Crystal  Space group  System  Functional  Remark  Result
low-density non-crystalline InGaZnO4 (mass density 5.24 g/cm³)  -  O atom (bonded to 2 In and 2 Zn; to 2 In, 1 Ga and 1 Zn without the defect; 3.61 Å from the defect) at an O vacancy (charge 0; the missing O was bonded to 2 Ga and 1 Zn; nearest metals Zn at 1.5 Å, Ga at 1.5 Å, Ga at 2.6 Å, In at 3.3 Å and In at 3.8 Å)  HSE06 on r²SCAN geometries  such values missed their lab check; a learned potential made the glass; includes a lasting rearrangement of the glass  quadrupole coupling C_Q of ¹⁷O 3.15 MHz
amorphous Si3N4 with 4.3 × 10¹⁴ F/cm² and 4.3 × 10¹⁴ NH/cm²  -  etch step (*N)SiF3 + HF(g) + NH3(g) → *NH + NH3(g) + SiF4(g) (HF breaking the last Si-N back bond, with NH3 as the proton's relay; once the site has reacted with 2 HF), initial d(Si-F) = 1.57, 1.58, 1.58 Å and d(Si-N) = 1.67 Å at the reacting Si, 1.67 Å bond broken, cell area 1.16 nm²  r²SCAN+rVV10  one patch of a glass that a learned potential made; one site of one small amorphous model; the surface is metastable, as it has a lower form  zero-point correction to the activation barrier (from the adsorbed state) -0.01 eV; zero-point correction to the transition-state energy (relative to the separated reactants) 0.12 eV; zero-point correction to the co-adsorption energy of both molecules before reaction 0.14 eV
reaction of HF with GeH2(SiH3)–SiH3 (model compound for SiGe) that cleaves the Ge–Si linkage in aqueous solution  -  direct reaction in 1 M etchant without forming an adduct, 3 extra explicit solvent waters  ωB97M-V/SMD//B3LYP-D4  this method missed its lab check; the change with temperature is unreliable; ωB97M-V's barriers for Ge and SiGe are far above those from measured etch rates  Gibbs energy barrier at 80 °C (largest rise from the reactants or any minimum reached first) 181.6 kJ/mol; log10 of the Eyring rate per bond in s⁻¹ (80 °C, 1 mol/L of etchant) -14.0
Mo(110), with half a layer of O in threefold hollows (2×1)  -  C atom (in C2H6N; bonded to 3 H and N; one of 2 alike) of reacted Hf(NMe2)4 (split into C6H18HfN3 (on Mo and O) and C2H6N (on Mo)), coverage 0.89 per nm²  r²SCAN ΔSCF on r²SCAN+rVV10 geometries  its lab check passed, but had no case like this; other products may be lower  core-level C 1s binding energy (from the Fermi level, calibrated to one measured line) 285.21 eV
the gas-phase reaction Sc(MeCp)3 → Sc(cyclo[C(CH2)CHCHCHCH])(MeCp) + MeCpH  -  MeCpH: 1-methylcyclopentadiene  r²SCAN+rVV10//PBE0-D3(BJ)  the same calculation in ωB97M-V missed its lab check on main-group barriers; the saddle lies below the separated products; a bond opens before this saddle, over an unknown barrier  activation enthalpy at 298 K (one step) 148.0 kJ/mol
gas-phase reaction CrF4 → CrF3 + F  -  -  PBE0-D3(BJ)  -  Cr-F distance to the leaving ligand in the reactant 1.699 Å; total Wiberg-Mayer bond order to the leaving ligand 0.83; relaxed force constant of the bond that breaks 509 N/m; Bader charge on the leaving ligand in the reactant -0.57 e; electronic dissociation energy to unrelaxed fragments 398 kJ/mol
Si substituting for Ti at the (113) twin boundary in C54 TiSi2  -  one antisite atom per 0.72 nm², with a the shortest axis and c the longest  RPBE  not checked against measurements; the antisite atom relaxes over 1 Å off that site  segregation energy from a substitutional site in bulk TiSi2 (negative if bound) (most stable site) -2.10 eV
dissociation step Mo(NH3)F5(ad) → MoF5(ad) + NH3(ad) on β-Mo2N(001) with mixed Mo/N termination  -  -  r²SCAN+rVV10//rev-vdW-DF2  the same calculation in rev-vdW-DF2 missed its lab check; may include the slab's own magnetism; the top lies below the separated reactants or products  activation barrier from the adsorbed reactant -0.26 eV
Si(111), with one H on each top Si atom  -  etch step (*Si)SiH2Cl + HF(g) + H2O(g) → *SiH + H2O(g) + SiH2ClF(g) (HF breaking the last Si-Si back bond, with H2O as the proton's relay), 1.15 nm² cell  HSE06-D3(BJ)//r²SCAN+rVV10 with a CCSD(T) cluster correction  not checked against measurements  co-adsorption energy of both molecules before reaction (negative if bound) -0.60 eV; reaction energy (from the separated reactants to the separated products) -1.02 eV; reaction energy (from the separated reactants to the adsorbed products, before desorption) -1.47 eV; desorption energy of both gaseous products 0.45 eV
free-standing (011) slab of polar orthorhombic (Pca21) Hf0.5Zr0.5O2 with 8 cation layers  -  c-axis polarization, alternating hafnium and zirconium planes, H2O uptake of 1 per 37 Å² per side  one-shot HSE06 on r²SCAN+rVV10 orbitals and geometries  not checked against measurements; includes the effect of the field from its faces' net charge; it may have no barrier to the lower form; only metastable  excess energy per surface area (mean of both faces, relative to the crystal and free H2O at 0 K) 0.865 J/m²; energy relative to the bulk monoclinic (P21/c) phase and free H2O at 0 K 319.1 meV per cation
amorphous In-Ga-Zn oxide (In:Ga:Zn = 2:1:1)  -  In atom (neighbours O at 2.10, 2.13, 2.15, 2.24 and 2.32 Å; nearest metal Ga at 3.04 Å; 2.23 Å from the defect) with the most spin in its sphere at an O vacancy (charge +1; the missing O was bonded to 2 In and 2 Zn; nearest metals Zn at 2.2 Å, In at 2.2 Å, In at 2.3 Å, Zn at 2.5 Å and Zn at 3.5 Å)  LAK on r²SCAN geometries  not checked against measurements; a learned potential made the glass; it may ionize in a larger cell; the isotropic part lacks core polarization; this form is never the stable one in HSE06  isotropic ¹¹⁵In hyperfine coupling 1203 MHz; principal ¹¹⁵In hyperfine value (smallest in size) 1170 MHz; principal ¹¹⁵In hyperfine value (middle in size) 1171 MHz; principal ¹¹⁵In hyperfine value (largest in size) 1266 MHz
Ru (ruthenium metal)  #194  substitutional B dopant (B_{Ru})  GGA-PBEsol  not checked against measurements  formation energy relative to that of B's most stable site 0.94 eV